Simulation summary

* Pmmn CuTe(001) on I4/mmm Ca4P2O(001): r²SCAN+rVV10 with HSE06 band edges (remark: this method failed a lab check: a barrier's change between two metals on one substrate) n-type barrier height 1.58 eV, p-type barrier height 0.459 eV
* PbO on SnSe: HSE06 with r²SCAN's spin-orbit shift calculated energy gap of SnSe 1.51 eV, calculated energy gap of PbO 3.56 eV
* Fm-3m KI(100) on I-42m Zr3GeO8(001): r²SCAN+rVV10 W_sep 0.397 J/m2, shortest interatomic distance across the interface 2.96 Å, interface dipole -1.00 eV
* cubic BaSe(100)/trigonal Pr2O3(0001) interface: r²SCAN+rVV10 with HSE06 band edges (remark: 4f levels left out) ΔEv (BaSe relative to Pr2O3) 1.29 eV, ΔEc (BaSe relative to Pr2O3) -1.24 eV
* cubic Pd3Sn(100) on tetragonal Ba2SnO4(001): r²SCAN+rVV10 (remark: this method failed a lab check: work of separation) W_sep 0.962 J/m2
* tetragonal LaOF(100) on monoclinic TaON(111): r²SCAN+rVV10 W_sep 1.10 J/m2, shortest interatomic distance across the interface 1.97 Å, interface dipole -2.66 eV
* Fm-3m PrN(100) on Fd-3m Si(110), fit 4: r²SCAN+rVV10 with HSE06 band edges (remark: 4f levels left out) ΔEv (PrN relative to Si) -0.446 eV, ΔEc (PrN relative to Si) -1.14 eV
* 4H-SiC channel with an a-Ti0.7Mg0.3O1.7 dielectric: r2SCAN meta-GGA (remark: a learned potential made the glass) ρ (insulator) 3.35 g/cc, ion-clamped dielectric constant of the insulator 4.26